Computed values

LAK on r2SCAN geometries gives heavily tin-doped β-Ga2O3 (C2/m) with dopants occupying 4.17% of the gallium sites (1.6×10²¹ atoms/cm³) (ordered array of neutral impurities, 6 nearest-neighbor O, pure host's r2SCAN lattice, local symmetry Cs, spin-orbit coupling neglected) (remark: the same calculation in HSE06 missed its lab check) a rigid-band blue shift of the absorption edge of the undoped host at the same electron density of 1.350 eV, a m*_opt (undoped host, rigid bands, same electron concentration) of 0.483 m0 and an unscreened plasma energy of the undoped host in the rigid-band approximation at the same electron concentration of 2.13 eV.
r2SCAN+rVV10//rev-vdW-DF2 gives CH3CHNCH3 adsorbed on Al/Ni-terminated NiAl(110) (remark: the same calculation in rev-vdW-DF2 missed its lab check on binding energies) a Gibbs free energy change on adsorption (harmonic) at 200 °C and 10 Pa of 0.13 eV, a Gibbs free energy change on adsorption (harmonic) at 300 °C and 10 Pa of 0.37 eV and a Gibbs free energy change on adsorption (harmonic) at 400 °C and 10 Pa of 0.61 eV.
r2SCAN+rVV10 predicts that the reaction La* + 3 Hacac(g) → La vacancy holding 3 H + La(acac)3(g) at a top La atom (originally bonded to 6 O) on pristine hexagonal La2O3(0001) (lateral cell area of 1.20 nm²) (remark: this method missed its lab check on which materials etch) has a net reaction energy per atom removed of -1.80 eV.
vdW-DF2 gives SiHMe3 adsorbed on bare Ru(0001) (coverage 0.99 per nm², reacted: split into SiC3H9 (on Ru) and H (on Ru), 1 Si-H bond opened) (remark: the same calculation in r2SCAN+rVV10 missed its lab check; other products may be lower) a reaction energy for chemisorption from the gas, with reaction at the surface (negative = exothermic) of -0.73 eV.
r2SCAN predicts that a Zn atom (neighbours O at 1.97, 2.00, 2.09 and 2.19 Å; H at 1.82 Å; nearest metal In at 3.02 Å; 1.82 Å from the defect) at an O vacancy holding two H (charge 0; as two H on metals; the missing O was bonded to 1 In and 3 Zn; nearest metals Zn at 1.9 Å, Zn at 1.9 Å, In at 2.1 Å, Zn at 2.2 Å and In at 3.6 Å) in amorphous In-Ga-Zn oxide (In:Ga:Zn = 5:1:6) (remark: not checked against measurements; a learned potential made the glass; with the core hole its sign may differ) has an initial-state Zn 1s core-level binding energy shift relative to the Zn average in the defect-free film of 0.09 eV and an initial-state Zn 1s core-level binding energy shift relative to the same atom in the defect-free structure of 0.39 eV.
PBE0-D3(BJ)/SMD//B3LYP-D4 predicts that the oxidation by aqueous Cl2 of the Si–Si bond in silicon modeled as a Si(SiH3)F2–SiH3 cluster (stepwise oxidative pathway, 1 M etchant, 3 added explicit waters) (remark: this method missed its lab check) has a ΔG of the reactant complex vs. separated reactants (25 °C) of 30.2 kJ/mol, a G_rel of the Si–O bond-forming, H-transfer transition state TS1 (25 °C, zero at separated reactants) of 64.8 kJ/mol, a relative Gibbs energy of the intermediate adduct (25 °C, separated reactants taken as zero) of 41.8 kJ/mol, a ΔG‡ of TS2 measured from the separated reactants at 25 °C (Si–Cl formation with Si–Si and Cl–Cl scission) of 59.2 kJ/mol and a ΔGPC relative to isolated reactants (T = 25 °C) of -381.8 kJ/mol.
HSE06 ΔSCF on r2SCAN geometries predicts that Sn on Si's site next to a vacancy of Si in diamond cubic Si (space group Fd-3m) (charge -2, atom: Sn with 6 Si at 2.81 Å, part of the defect) (remark: such values missed their lab check, which had only other elements; one k-point can split like atoms by about 0.3 eV) has a Sn 3d binding energy minus that of tin substituting for silicon in charge state 0 of -0.40 eV.
rev-vdW-DF2 predicts that CH3CH2CHCH2/Ir(211) has a shortest C–Ir bond length between adsorbate and surface of 2.12 angstrom and a longest C–C bond in the adsorbed species of 1.52 angstrom.
transition-state theory on r2SCAN+rVV10 gives the reaction Mo(NMe2)4 → Mo(NMe2)3* + NMe2* (Mo(NMe2)4 = tetrakis(dimethylamido)molybdenum) at a full inhibitor layer of bis(dimethylamino)dimethylsilane (bound by SiMe2(NMe2)2 → SiC4H12N* + C2H6N*; 1.3 per nm²), less one molecule per cell, on bare W(110) (1.48 nm² cell, gas at 10 Pa) (remark: not checked against measurements; the inhibitors move aside, over an unknown barrier; with estimated vibrations) a log10 of net reaction events per site per second at 150 °C, disregarding competing reactions of 4.2, a log10 of net reaction events per site per second at 250 °C, disregarding competing reactions of 4.1 and a log10 of net reaction events per site per second at 350 °C, disregarding competing reactions of 3.9.
rev-vdW-DF2 gives an ordered monolayer of the phosphonic acid C12H27O3P (R-PO(OH)2 → RPO3* + H2, R = dodecyl) on pristine (110) facet of Ta (grafting density 5.21 molecules/nm², 2 per simulation cell) (remark: not checked against measurements) a per-molecule reaction energy ΔEr (from the uncoated surface and gaseous reactant, ΔEr < 0 favorable) of -4.46 eV, a monolayer formation energy per unit area from the uncoated surface and the gas (negative if favourable) of -23.3 eV/nm² and a bare-surface work function Φ0 of 5.06 eV.
r2SCAN predicts that a Zn atom (neighbours O at 1.95, 1.96 and 1.97 Å; nearest metal Zn at 2.69 Å; 1.88 Å from the defect) with the most spin in its sphere at an O vacancy (charge +1; the missing O was bonded to 3 In and 1 Zn; nearest metals Zn at 1.9 Å, In at 2.1 Å, In at 2.2 Å, In at 2.8 Å and Zn at 3.0 Å) in amorphous In-Ga-Zn oxide (In:Ga:Zn = 5:1:3) (remark: a learned potential made the glass; it may ionize in a larger cell; this form is never the stable one in HSE06) has a Ns↑ − Ns↓ in the atom's PAW sphere of 0.054 electrons, a p component of the local spin magnetization in the PAW sphere of 0.045 electrons and a net spin of d character in the atom's projector augmented-wave sphere of 0.003 electrons.
HISS gives a zirconium-site vacancy in monoclinic ZrO2 (space group P2_1/c) (spin state with total moment 0 μB for defect charge -2 and 1 μB for defect charge -3, metastable form of the defect at charge -2) (remark: one charge is never the lowest (negative U); a lower electronic state was found; one vibration describes it poorly; from an extrapolated curve; such values missed their lab check) a dimensionless Huang–Rhys coupling constant S for the defect relaxing in charge state -3 from its charge -2 geometry of 150.
ωB97X-D3(BJ) predicts that gaseous Si(NH2)(NMe2)2⁺ (singlet, cation of: amidobis(dimethylamido)silicon) has a vibrational zero-point energy of 5.339 eV.
rev-vdW-DF2//r2SCAN+rVV10 gives the reaction SiH2(NEt2)2 → C8H21N2Si* + H* (by C-H scission; SiH2(NEt2)2 = bis(diethylamino)silane) on bare Mo(110) (1.12 nm² cell) (remark: r2SCAN+rVV10 missed its lab check on barriers; crowded by its periodic images) a transition-state energy relative to the adsorbed state of 0.66 eV.
r2SCAN+rVV10 predicts that lone tungsten atom on a free-standing one-layer 1T-SnS2 membrane with two S vacancies, one in each face and as near each other as possible (at the relaxed adatom position) (remark: this method missed its lab check) has a distance from the sheet's mid-plane of 1.19 angstrom.
ωB97M-V//r2SCAN+rVV10 predicts that the reaction Hf* + 4 Cl* + H(Me2amd)(g) → Hf vacancy + HfCl3(Me2amd)(g) + HCl(g) (Me2amd = N,N'-dimethylacetamidinate) at a top Hf atom (originally bonded to 4 O and 3 Cl) on chlorinated (-111) facet of m-HfO2 carrying 9.2 Cl per square nanometre (lateral cell area of 1.31 nm²) (remark: r2SCAN+rVV10 missed its lab check on which materials etch; includes the strain of a crowded layer; may include a rearrangement of the surface) has a net reaction energy per atom removed of 1.64 eV.